Computed values

Calculations on C$_4$H$_{10}$Sb (No. 2) with r2SCAN+rVV10 yield an effective electron mass in the a direction of 0.076 m_e and a conduction-band effective mass at 8° from [011] of 2.6 m_e.

With r2SCAN+rVV10, we obtain for C$_8$H$_8$O$_2$ (No. 2) a conduction-band effective mass at 6° from [101] of 1.2 m_e, a conduction-band effective mass at 10° from [10$\bar{1}$] of 2.6 m_e and an effective mass of electrons (4° from the normal to the a–c plane) of 15 m_e.

With r²SCAN, we obtain for CoTl$_3$Na$_3$O$_8$ (No. 166) an electron effective mass in the ab plane of 0.67 m_e and an electron effective mass along [001] of 6.1 m_e.

With r2SCAN+rVV10, we obtain for ordered SiSe$_{0.5}$S$_{1.5}$ (No. 8) an electron effective mass at 9° from c* of 0.63 m_e, a m$_e$* at 9° from a of 0.82 m_e and an electron effective mass along [010] of 2.0 m_e.

Calculations on CaSnTeO6 (P312) with r²SCAN yield an electron effective mass in the ab plane of 0.40 m_e and an electron effective mass along [001] of 0.55 m_e.

With r2SCAN+rVV10, we obtain for MgBa$_2$As$_2$ (No. 36) an effective electron mass in the a direction of 0.24 m_e, an electron effective mass along [001] of 0.72 m_e and an electron effective mass along [010] of 0.99 m_e.

Calculations on BiK$_2$Rb$_4$As (No. 187) with r2SCAN+rVV10 yield an electron effective mass in the ab plane of 0.15 m_e and an electron effective mass along [001] of 0.11 m_e.

Calculations on AmRb$_3$F$_8$ (No. 139) with r²SCAN yield an electron effective mass in the ab plane of 31 m_e.

With r2SCAN+U, we obtain for V$_3$TiO$_8$ (No. 1) an effective mass of conduction electrons along a direction inclined 23° to the reciprocal lattice vector a* of 2.2 m_e, a conduction-band effective mass at 16° from [1$\bar{1}$$\bar{1}$] of 2.7 m_e and a conduction-band effective mass at 22° from [11$\bar{1}$] of 18 m_e.

With r2SCAN+rVV10, we obtain for Cs$_5$AsSe$_4$F$_2$ (No. 38) an effective electron mass in the a direction of 0.69 m_e, an electron effective mass along [010] of 1.0 m_e and an electron effective mass along [001] of 1.2 m_e.

With r²SCAN, we obtain for LaAg2PuO2Se2 (P4mm) an electron effective mass in the ab plane of 1.9 m_e and an electron effective mass along [001] of 30 m_e.

Calculations on Y$_4$TbN$_5$ (No. 139) with r²SCAN yield an electron effective mass in the ab plane of 0.21 m_e and an electron effective mass along [001] of 0.23 m_e.

With r²SCAN, we obtain for BaCaZr2O6 (P4/mmm) an electron effective mass in the ab plane of 0.57 m_e and an electron effective mass along [001] of 0.58 m_e.

With r2SCAN+rVV10, we obtain for PuPb$_3$Na$_2$S$_6$ (No. 12) a conduction-band effective mass at 14° from [101] of 6.4 m_e, an electron effective mass along [010] of 16 m_e and a conduction-band effective mass at 14° from [10$\bar{1}$] of 30 m_e.

Calculations on RbSbS3 (P21) with r2SCAN+rVV10 yield a conduction-band effective mass at 18° from [10$\bar{1}$] of 0.55 m_e, an electron effective mass along [010] of 0.86 m_e and a conduction-band effective mass at 11° from [101] of 1.3 m_e.

Calculations on Ba2CuZn2P3 (P63/mmc) with r²SCAN yield an electron effective mass in the ab plane of 0.69 m_e and an electron effective mass along [001] of 0.71 m_e.

With r2SCAN+U+rVV10, we obtain for Ni2IBr3 (P-3m1) an electron effective mass in the ab plane of 3.2 m_e.

With r2SCAN+rVV10, we obtain for SrV2O2F8 (C2/m) an electron effective mass along [010] of 12 m_e and a m$_e$* at 2° from a of 12 m_e.

With r2SCAN+rVV10, we obtain for AuAgF$_4$ (No. 71) an electron effective mass along [010] of 1.6 m_e, an effective electron mass in the a direction of 7.0 m_e and an electron effective mass along [001] of 43 m_e.

Calculations on C16H11MnN4O3 (P-1) with r2SCAN+rVV10 yield an electron effective mass in a direction tilted 15 degrees from the c axis of 6.0 m_e, a conduction-band effective mass at 27° from [1$\bar{1}$0] of 18 m_e and a conduction-band effective mass at 17° from [110] of 37 m_e.

With r²SCAN, we obtain for IrLi$_3$O$_4$ (No. 12) an electron effective mass at 9° from c* of 11 m_e, an electron effective mass along [010] of 15 m_e and a m$_e$* at 9° from a of 24 m_e.

With r2SCAN+rVV10, we obtain for AsP$_3$ (No. 8) an electron effective mass in a direction tilted 2 degrees from the c axis of 0.099 m_e, an effective mass of conduction electrons along a direction inclined 2° to the reciprocal lattice vector a* of 0.18 m_e and an electron effective mass along [010] of 1.7 m_e.

Calculations on Y$_2$PrCs$_3$Se$_6$ (No. 12) with r2SCAN+rVV10 yield an effective electron mass in the a direction of 0.45 m_e, an electron effective mass along [010] of 0.45 m_e and an electron effective mass perpendicular to the ab plane of 0.59 m_e.

With r2SCAN+rVV10, we obtain for ThRb$_2$I$_2$Cl$_4$ (No. 139) an electron effective mass in the ab plane of 17 m_e and an electron effective mass along [001] of 17 m_e.